Simulation summary

Crystal; Symmetry; Case; Method; Remark; Computed band gap [eV]
CuBa2O2F2; I4/mmm; -; HSE06 hybrid DFT; -; 0.00
C4H4I2HgN2; C2/c; -; DFT-LDA; -; 1.47
Ga6Rh5Mn; Immm; -; PBEsol+DMFT; -; 0.00
MnPt3O6; Cmmm; -; HSE06 hybrid DFT; not the ground state; 1.25
Ta5Mn4Ni; P4/mmm; +2% biaxial strain in the (001) plane; HSE06 hybrid DFT; -; 0.00
Y2SO6; I-42m; -; revTPSS; -; 5.42
Hf2ZrTiSe8; P2; +0.8% biaxial strain in the (100) plane; optB88-vdW; -; 0.19
GaNiCoTa; F-43m; using the TaCoNiAl cell parameters; r2SCAN meta-GGA; -; 0.00
MoBa3O6; C2/m; -; DFT-LDA; -; 1.90
Sn3TiO8; Immm; (001) in-plane biaxial strain of +2%; DFT-LDA; -; 1.41
K2ScTlCl6; R3; R3 order with 100% unlike pairs; HSE06 hybrid DFT; -; 4.95
PrSCl; P4/nmm; [110]–[001] shear strain: +2.4%; B3LYP; -; 2.23